NbWSe<sub>4</sub> (#12), nanosheet, 1 monolayer; r²SCAN+rVV10; density of states within about 0.2 eV of the Fermi level: 0.526 states/eV per atom
CsCl-type NiAl; PBE; density of states within about 0.2 eV of the Fermi level: 0.411 states/eV per atom; mean Fermi velocity: 7.397 10⁵ m/s
VSe<sub>2</sub> (#164); PBEsol; density of states within about 0.2 eV of the Fermi level: 0.712 states/eV per atom; mean Fermi velocity: 3.242 10⁵ m/s; spin polarisation near the Fermi level: 0.97 %; largest spin moment on one atom: 0.368 μB
BiTaSe4 (Cm), sheet, 1 layer; LDA; density of states within about 0.2 eV of the Fermi level: 0.270 states/eV per atom
PdAuIn<sub>4</sub>Sb<sub>4</sub> (#21), (010)-oriented surface, film thickness 11.8 Å; LDA (remark: doubtful); density of states within about 0.2 eV of the Fermi level: 0.437 states/eV per atom
GaAlNAs (#156); PBEsol; density of states within about 0.2 eV of the Fermi level: 0.103 states/eV per atom
WFeCo<sub>2</sub>P<sub>2</sub> (#31), (100)-oriented surface, film thickness 5.4 Å; PBEsol; density of states within about 0.2 eV of the Fermi level: 0.942 states/eV per atom; spin polarisation near the Fermi level: -3.26 %; largest spin moment on one atom: 1.309 μB
CoPd (#12), (001)-oriented surface, film thickness 4.4 Å; PBEsol; density of states within about 0.2 eV of the Fermi level: 1.253 states/eV per atom; spin polarisation near the Fermi level: -77.13 %; largest spin moment on one atom: 2.057 μB
NiSi (Pmmn), (001) surface, 9.4 Å film; r2SCAN; density of states within about 0.2 eV of the Fermi level: 0.432 states/eV per atom
NiCuAl<sub>2</sub> (#123); PBEsol; density of states within about 0.2 eV of the Fermi level: 0.224 states/eV per atom; mean Fermi velocity: 9.241 10⁵ m/s
HfN (#194); PBE; density of states within about 0.2 eV of the Fermi level: 0.265 states/eV per atom
LiLaVO4 (P4/nmm), (100) surface, 3.8 Å film; PBE; density of states within about 0.2 eV of the Fermi level: 0.343 states/eV per atom; largest spin moment on one atom: 0.673 μB
B2 MgAg (Pm-3m), (110) surface, 13.9 Å film; PBEsol+D3; density of states within about 0.2 eV of the Fermi level: 0.360 states/eV per atom
CaF2-type CoSi<sub>2</sub>, (111)-oriented surface, film thickness 9.2 Å; PBE; density of states within about 0.2 eV of the Fermi level: 0.696 states/eV per atom
Al2CS (R3m), (11-20) surface, 5.1 Å film; PBEsol; density of states within about 0.2 eV of the Fermi level: 0.239 states/eV per atom
NbTaMo<sub>2</sub> (#225); PBE; density of states within about 0.2 eV of the Fermi level: 0.609 states/eV per atom